Computed values

| formula | space group | functional | result |
|---|---|---|---|
| LiUGeO5 | No. 15 | r²SCAN+U | Ge 4p orbital occupancy per atom 0.9; VBM-referenced center of mass of the occupied Ge 4p partial DOS -4.74 eV; O 2p orbital occupancy per atom 4.8; VBM-referenced center of mass of the occupied O 2p partial DOS -2.97 eV |
| RbBaPS4 | No. 62 | r²SCAN+rVV10 | Rb 4p orbital occupancy per atom 6.0; VBM-referenced center of mass of the occupied Rb 4p partial DOS -10.38 eV; Ba 5p orbital occupancy per atom 6.0; VBM-referenced center of mass of the occupied Ba 5p partial DOS -11.96 eV; P 3p orbital occupancy per atom 2.8; S 3p orbital occupancy per atom 4.9 |